{"formula": "NiRu3Mo2", "sg": "P-6m2", "case": "+6.75% shear strain between [11-20] and [1-100]", "xc": "PBEsol", "net magnetic moment [μB/atom]": 0.0}
{"formula": "TiZrSi", "sg": "I4/mmm", "xc": "PBEsol", "lowest optical phonon at the zone centre (negative if imaginary) [cm⁻¹]": 139.4, "resistivity from phonons at 300 K (in the basal plane) [μΩ cm]": 30.73, "resistivity from phonons at 300 K (along c) [μΩ cm]": 31.76, "electron-phonon coupling constant λ": 0.434, "electrons' mean free path at 300 K [nm]": 4.009}
{"formula": "PdHf2Si2", "sg": "Immm", "case": "at 1.5 GPa", "xc": "HSEsol", "density of states within about 0.2 eV of the Fermi level [states/eV per atom]": 0.392}
{"formula": "Cu3Pd", "sg": "R-3m", "xc": "r²SCAN", "formation energy [eV/atom]": 0.0}
{"formula": "CsSnGaF6", "sg": "P1", "case": "-3.6% uniaxial strain along [001], other dimensions held", "xc": "r²SCAN", "remark": "doubtful; without LO-TO splitting", "highest zone-center phonon frequency [cm-1]": 573}
{"formula": "Al3RuTaTi", "sg": "Amm2", "xc": "MACE-MPA-0 (machine-learned potential)", "shear modulus (Hill average) [GPa]": 45.67, "Young's modulus (Hill average) [GPa]": 125.0, "Poisson's ratio (Hill average)": 0.369, "longitudinal speed of sound in a polycrystal [km/s]": 5.466, "transverse speed of sound in a polycrystal [km/s]": 2.494, "elastic Debye temperature [K]": 335.8}
{"formula": "HgMg3STe3", "sg": "P3m1", "xc": "PBEsol+U", "mean electron effective mass [m_e]": 0.09}
{"formula": "Ga3MgBa", "sg": "F222", "xc": "r²SCAN", "lattice constant a [Å]": 6.424, "lattice constant b [Å]": 6.428, "lattice constant c [Å]": 11.47, "density [g/cm³]": 5.200, "mean distance to the nearest neighbour [Å]": 2.846, "mean distance from Ga to its 4 nearest neighbours [Å]": 2.732}
{"formula": "CuMoTiHf", "sg": "P4mm", "xc": "PBEsol", "remark": "without LO-TO splitting", "highest zone-center phonon frequency [cm-1]": 280}
{"formula": "HfTi6SiC4", "sg": "P-6m2", "xc": "PBEsol", "phonon-limited resistivity at 300 K [μΩ cm]": 31}
{"formula": "Al2TiSi2", "sg": "P-3m1", "xc": "r²SCAN", "volume [Å³/atom]": 17}
{"formula": "Lu2Tl2SSe3", "sg": "P3m1", "xc": "PBEsol", "volume [Å³/atom]": 26}